First-principles data

Within MVS, titanium disulfide (TiS₂) [P6₃mc] is found to have a m_e* of 0.86 m_0. Experiment gives TiS2 (C6 (CdI2 type), P-3m1) an electron mass of 1.5 m_e (9e+20 carriers per cm³, 298 K, n-type, slightly Ti-rich).

Pb2CPNIBr [Pm] was studied in vdW-DF-C09, where its m_e* equals 0.68 m_0.

RbKS [Pnma] was studied in HSE06, where its m_e* equals 0.31 m_0.

BaZrSn2O7 [C2] was studied in AM05, where its m_e* equals 0.45 m_0.

C₆H₁₆O₄P₂ [P1̄] was studied in r2SCAN+D3(BJ), where its m_e* equals 1.09 m_0.

CH₄N₂Se [Pmc2₁] (+1.8% shear strain between [100] and [001]) was studied in LDA, where its m_e* equals 1.66 m_0.

SrSnTi2O6 [R3] was studied in r2SCAN (remark: doubtful), where its m_e* equals 4.46 m_0.

Within HSE06, KAg₂PCl₆ [R3] (+3% biaxial strain in the (0001) plane, other dimensions held) is found to have a m_e* of 0.89 m_0.

RaMnTeO₆ [P312] was studied in SCAN, where its m_e* equals 0.95 m_0.

Within PBEsol, La₂TiGeO₇ [Cmc2₁] (+4.5% shear strain between [001] and [100]) (remark: doubtful) is found to have a m_e* of 2.27 m_0.

Within PBEsol, silica (SiO₂) [Ama2] (at 8 GPa) is found to have a m_e* of 0.50 m_0. Experimentally, SiO2 (amorphous) has an electron mass of 0.5 m_e (film, tunnelling effective mass, thermally grown thin oxide, Fowler-Nordheim tunnelling).

CsPb₂F₅ [I4/mmm] was studied in r2SCAN+rVV10, where its m_e* equals 0.42 m_0.

BeAs2 [C2/c] (+1.6% biaxial strain in the (001) plane) was studied in PBEsol (remark: doubtful: the gap is so narrow that the bands may be inverted), where its m_e* equals 0.09 m_0.

C₄H₁₀ [P2₁/c] (at 1 GPa) was studied in HSE06+D3, where its m_e* equals 1.76 m_0.

r-boron nitride [R3m] (at 1.5 GPa) was studied in r2SCAN, where its m_e* equals 0.48 m_0.

calcium-ferrite-type CaGa2O4 [Pnma] was studied in r2SCAN, where its m_e* equals 0.32 m_0.

In2S3 [R-3c] (+1% uniaxial strain along [11-20], other dimensions held) was studied in r2SCAN, where its m_e* equals 0.10 m_0.

Within BEEF-vdW, Ba₄CuAuSb₂ [P4/mmm] (on the lattice of Ba4CuAuAs2) is found to have a m_e* of 0.17 m_0.

Ba2PbTe3 [P-3m1] (+1% biaxial strain in the (0001) plane) was studied in HSE06, where its m_e* equals 0.28 m_0.

Within PBEsol, Zr₂N₂O [I4/mmm] (+2% biaxial strain in the (100) plane) (remark: doubtful) is found to have a m_e* of 0.35 m_0.

PbNi₂Br₆ [P3̄1m] was studied in HLE16 (remark: doubtful), where its m_e* equals 2.64 m_0.

MnI2 [C2/m] was studied in r2SCAN+rVV10 (remark: doubtful), where its m_e* equals 1.24 m_0.

Within PBEsol, K₂HgSiTe₄ [I4̄2m] is found to have a m_e* of 0.29 m_0.

C10H10Br2N2Pd [C2/m] was studied in r2SCAN+rVV10 (remark: doubtful), where its m_e* equals 1.44 m_0.

Zn₅In₂S₈ [I4̄m2] (-1.6% uniaxial strain along [110]) was studied in PBEsol, where its m_e* equals 0.17 m_0.

Within r2SCAN+rVV10, C₂₆H₂₆S₂ [P1̄] (remark: doubtful) is found to have a m_e* of 3.27 m_0.

Within HSE06, Mg2ZrPbO6 [R3] (+3% biaxial strain in the (0001) plane, other dimensions held) is found to have a m_e* of 0.53 m_0.

Within r2SCAN, layered lithium niobite (-1.5% uniaxial strain along [1-100]) is found to have a m_e* of 1.44 m_0.

Within PBEsol, NaLi₂Rh₃Se₆ [R3̄] is found to have a m_e* of 0.26 m_0.

Ba₂Sr₄N₃H₃ [C2/m] (+1.5% biaxial strain in the (010) plane, other dimensions held) was studied in HSE03, where its m_e* equals 0.60 m_0.

Within HSE06, CaSbO₃ [R3̄] is found to have a m_e* of 0.47 m_0.

Within SCAN, C₂₀H₁₇ClN₂O₄ [P1] (remark: doubtful) is found to have a m_e* of 5.40 m_0.